DFT results

Sn2ScKO6 (Amm2, no. 38), at 10 GPa
functional: GGA-PBE
hole mass (harmonic mean over directions): 1.597 m_e